Simulation summary

| Formula | System | Functional | Remark | Result |
|---|---|---|---|---|
| C2 adsorbed on Ni/Si-terminated NiSi(111) | - | rev-vdW-DF2 | this method missed its lab check | formation energy (against CH4(g) and H2(g)) 3.58 eV |
| SiBr$_{3}$/W(110) adsorption system | - | optB88-vdW//rev-vdW-DF2 | the same calculation in rev-vdW-DF2 missed its lab check; some starts fell apart, so it may be short-lived | formation energy (against HBr(g), SiH4(g) and H2(g)) -4.69 eV |
| nitrogen incorporated in place of oxygen in an amorphous oxide of In, Ga and Zn in the atomic ratio 5:1:3 | averaged over sites, E$_{F}$ = CBM, ½N$_{2}$ and ½O$_{2}$ references | DFT-r2SCAN | a learned potential made the glass; not checked against measurements, and a related check on crystals missed; a single hole may be bound too weakly | formation energy (charge 0) 4.61 eV |
| CH$_{3}$NC(CH$_{2}$)NCH$_{3}$(ads) on CoSi$_{2}$(111) with Si termination and a precoverage of 16.1 Si/nm² | surface cell area 1.12 nm² | optB88-vdW//rev-vdW-DF2 | the same calculation in rev-vdW-DF2 missed its lab check on clean surfaces | formation energy (against CH4(g), NH3(g) and H2(g)) 3.82 eV; change in adsorption energy from the clean surface (positive if weaker) 0.32 eV |
| cyclo[C(CHCH)CHCHCHCHCH] adsorbed on Mo(110) | - | RPBE//rev-vdW-DF2 | the same calculation in rev-vdW-DF2 missed its lab check | formation energy (against CH4(g) and H2(g)) 8.30 eV |
| N on O's site in amorphous In-Ga oxide (In:Ga = 1:2) | at an O site originally bonded to Ga at 1.85 Å, In at 2.12 Å, In at 2.19 Å, Ga at 2.21 Å, Fermi level at the conduction band minimum, against ½N2 and ½O2 | DD-PBE0 | a learned potential made the glass; not checked against measurements, and a related check on crystals missed; a single hole may be bound too weakly; one site in one model; a lower form of another sort isn't counted | formation energy (charge 0) 5.75 eV |
| Ta(HCl)(NH)Cl3 adsorbed on N-terminated ε-TaN(10-11) | - | rev-vdW-DF2 | this method missed its lab check; some starts fell apart, so it may be short-lived | formation energy (against Ta(s), HCl(g), NH3(g) and H2(g)) -6.96 eV |
| substitutional fluorine impurity (F_O) in an amorphous oxide of In and Ga in the atomic ratio 2:1 | where the host O had bonds of 1.90 Å to Ga and 2.14, 2.20 and 2.43 Å to In, Fermi level at the bottom of the conduction band, with respect to 1/2 F$_{2}$ and 1/2 O$_{2}$ | DD-PBE0 | a learned potential made the glass; not checked against measurements; one site in one model; includes a lasting rearrangement of the glass | formation energy (charge -1) 1.94 eV |